Simulation summary

Crystal	Space group	System	Method	Remark	Mean electron mass [electron masses]
monoclinic Cs2SnCl4Br2	C2/m, monoclinic	-	DFT (PBEsol)	-	0.60
orthorhombic La2In2O2Se3S	Pmc21, orthorhombic	-	r²SCAN+D3(BJ)	-	0.36
SrAs2Se3S	P1	-	DFT (PBEsol)	-	0.23
CsRb2AuF4	Imm2	-	hybrid DFT (HSE06)	-	0.74
monoclinic La2Bi2O4SeS	Pm, monoclinic	-	DFT (LDA)	-	0.87
rhombohedral K5H4F	R-3m, rhombohedral	-	DFT (r2SCAN)	-	0.56
monoclinic ordered In0.5Al0.5BN2	Pm, monoclinic	-	vdW-DF-cx	-	0.37
monoclinic NaAlS2	C2, monoclinic	-	DFT (r2SCAN)	-	0.44
RbSr2TaO5	Immm	-	r²SCAN+D3(BJ)-ATM	-	1.45
trigonal ordered Cd0.5Hg0.5BeTe2	P3m1, trigonal	-	DFT (PBEsol)	-	0.08
Mg2ZnCd2S5	Imm2	-	DFT (r2SCAN)	-	0.23
trigonal BeCd2SeTe2	P3m1, trigonal	-	DFT (LDA)	-	0.10
Al5As4Sb	I-4m2	-	DFT (r2SCAN)	-	0.35
rhombohedral MgPbSSe	R3m, rhombohedral	-	HLE17	-	0.36
AlB2N2P	I-4m2	-	DFT (LDA)	-	0.35
cubic Mg6GeO8	Fm-3m, cubic	-	DFT (r2SCAN)	-	0.38
rhombohedral Ba2SbBr	R-3m, rhombohedral	-	DFT (PBEsol)	-	0.38
monoclinic CaMgK2I6	Pm, monoclinic	-	rVV10	-	0.35
Ga3AlN3P	R3m	-	DFT (r2SCAN)	-	0.19
trigonal Cd3PbSTe3	P3m1, trigonal	-	BEEF-vdW	-	0.26
tetragonal BeZnTe2	I-42d, tetragonal	-	hybrid DFT (HSE06)	-	0.33
tetragonal LiSr2NSe	P4/mmm, tetragonal	-	r²SCAN-L	-	0.24
orthorhombic HfWO5	Amm2, orthorhombic	-	HISS	doubtful	0.33
tetragonal YGaAl2N4	P-42m, tetragonal	at the lattice parameters of InGaAl2N4	AM05	-	0.25
Cs2TeCl2Br4	I4/mmm	-	DFT (r2SCAN)	-	0.52
rhombohedral RaAl2H6	R3m, rhombohedral	-	r²SCAN+SOC	-	0.64
orthorhombic barium triselenide	Cmcm, orthorhombic	-	mTASK	-	0.54
orthorhombic LuTaN2O	Pmc21, orthorhombic	-	DFT (PBEsol)	-	0.62
Rb2AuAgSe2	C2/m	-	WC	-	0.31
monoclinic YTl2BiSe4	P2/m, monoclinic	-	DFT (r2SCAN)	-	0.23
orthorhombic InAlBAs3	Pmn21, orthorhombic	-	DFT (r2SCAN)	-	0.37
trigonal HfTiSnO6	P312, trigonal	-	DFT (r2SCAN)	-	0.92